First-principles data

Compound & Symmetry & Case & Theory & Remark & Calculated band gap [eV] \\
\hline
sodium calcium yttrium fluoride NaCaYF6 & P3 & - & HSE & - & 9.81 \\
CaAu2GeS2Se2 & C2 & -1.2% biaxial strain in the (100) plane & vdW-DF-cx & - & 1.25 \\
antiperovskite Sr3SnO & Pm-3m & sheared by +3% between the [110] and [001] axes & mBJ & doubtful: the gap is so narrow that the bands may be crossed or inverted & 0.11 \\
Co-Pt-Cu compound CoPtCu5 & Cm & +2% biaxial (001) strain at constant perpendicular cell length & vdW-DF-cx & - & 0.00 \\
Ta-Ir-Co-Zn compound TaIrCoZn & F-43m & - & HSE & - & 0.00 \\
Cs2Rb2KCuSb2 & R-3m & biaxial ε∥ = -2%, (10-10) plane & evGW0@r2SCAN & - & 1.81 \\
ordered SnZnSe0.5Te1.5 & Cmmm & - & GGA-PBEsol & - & 0.00 \\
Rh-Co-Zn-Al compound RhCoZnAl & F-43m & - & PBEsol+DMFT & - & 0.00 \\